HSE run on C16H18N4Na2O12V2 (P-1) finished: computed band gap = 2.4 eV
HSE run on TbSmO2Br2 (P4mm) (remark: 4f levels left out) finished: computed band gap = 5.5 eV
r²SCAN run on Zn4Ir2Sr3 (C2/m) finished: computed band gap = 0.0 eV
r2SCAN+U run on Co2LiP3O10 (P21/m) finished: computed band gap = 3.6 eV
HSE run on ordered Cs0.75Rb0.25O2 (I-42m) finished: computed band gap = 2.5 eV
r²SCAN run on CoY3 (C2/m) finished: computed band gap = 0.0 eV [measured: CoY3 (Pnma): band gap = 0 eV (a metal, no gap)]
r²SCAN run on Co2RaN2 (I4/mcm) finished: computed band gap = 0.0 eV
HSE run on FrLiNd2O4 (Cmcm) (remark: 4f levels left out) finished: computed band gap = 4.5 eV
r²SCAN run on Ni12LaB6 (Cmc21) finished: computed band gap = 0.0 eV [measured: Ni12LaB6 (phase not stated): band gap = 0 eV (a metal, no gap)]
HSE run on IrYNa2O6 (P21/c) finished: computed band gap = 0.6 eV
HSE run on NiNaFr2F6 (I4/mmm) finished: computed band gap = 3.1 eV
r2SCAN+rVV10 run on RbSb2Te4 (P-1) finished: computed band gap = 0.8 eV
HSE run on InK3Sb2 (Ibam) finished: computed band gap = 1.4 eV
HSE run on Cs3YbS3O12 (Cc) finished: computed band gap = 4.4 eV
HSE run on Nb2Te3 (P21/m) finished: computed band gap = 0.0 eV
HSE run on Ba7PS5 (Cmcm) finished: computed band gap = 0.0 eV
HSE run on UCeRb2Te4 (P2/m) finished: computed band gap = 1.0 eV
r2SCAN+U run on AlCoCa2O5 (P1) finished: computed band gap = 0.8 eV
HSE run on ordered CaTiGe0.25Si0.75O5 (P1) finished: computed band gap = 4.6 eV
HSE run on PaRbF6 (Cmme) finished: computed band gap = 6.4 eV
HSE run on ThBi2O4Se (P4/mmm) finished: computed band gap = 0.7 eV
r2SCAN+rVV10 run on C14H12CoN2O10 (P-1) finished: computed band gap = 1.0 eV
HSE run on NpCrBa2S6 (C2/m) finished: computed band gap = 0.9 eV
HSE run on MgCaSrSbAs (Cmc21) finished: computed band gap = 1.6 eV
HSE run on Rb2Ho2PaSe6 (C2/m) (remark: 4f levels left out) finished: computed band gap = 2.1 eV
r²SCAN run on PtCu3Zn6 (P21/m) finished: computed band gap = 0.0 eV
r2SCAN+rVV10 run on Rb5O2Cl2 (C2/m) finished: computed band gap = 0.0 eV
r²SCAN run on ZnCu3Pt4 (I4/mmm) finished: computed band gap = 0.0 eV
HSE run on RuCoBa2O6 (Cm) finished: computed band gap = 1.6 eV
HSE run on V2CoO6 (Amm2) finished: computed band gap = 2.6 eV
r2SCAN+rVV10 run on MnCuCs2Se4 (Fddd) finished: computed band gap = 0.0 eV
GW (G0W0 from r2SCAN) run on CrYO4F (C2/m) finished: computed band gap = 4.8 eV